- gaseous WHF2, name: difluorohydridotungsten: binary-encounter-Bethe (BEB) theory on Hartree-Fock orbitals with an ωB97M-V threshold (remark: not checked against measurements; Hartree-Fock's electronic state may differ from DFT's; a ground state's spin is unsure) maximum total electron ionization cross section σ_max 6.82 Å², electron energy at the peak of the ionisation cross section 93 eV
- zinc-blende SiGe (space group F-43m), interstitial Br, an ordered alloy, in the lowest form on its migration path: GGA-PBEsol (remark: a rival form or path lies close; not checked against measurements) lowest eigenvalue of the elastic dipole tensor in charge state +1, with the Fermi level at the VBM (positive for lattice expansion) 5.4 eV, middle of the three eigenvalues of the elastic dipole P, charge state q = +1, Fermi level pinned at the VBM, P > 0 for expansion 7.6 eV, largest elastic dipole eigenvalue at charge +1, Fermi energy at the valence-band maximum (positive if the lattice expands) 26.9 eV